Calculated properties

We ran DFT-HSE06 on a Si dangling bond (backed by two O and one Si) with added SH near the interface of SiO2 on Si(110) (1.4 Å into the amorphous SiO2 from interface 1) (remark: one site in one model) and found that its integrated spin density in charge state 0 is 0.00 μ_B.
We ran DFT-HSE06 on O interstitial near the amorphous Al₂O₃/amorphous InGaZnO₄ interface (2.3 Å into the amorphous InGaZnO4 from interface 1, bonded to 2 O at charge +2, bonded to 2 Ga + 1 Zn at charge -2) (remark: one site in one model) and found that its integrated spin density in charge state +1 is 1 μ_B, its nearest-neighbour distance of the O atom (O–O), q = +1 is 1.298 Å, its intrinsic atomic orbital charge, O atom, q = +1 is -0.22 e and its highest Hirshfeld atomic spin density, on O, q = +1 is 0.49 μ_B.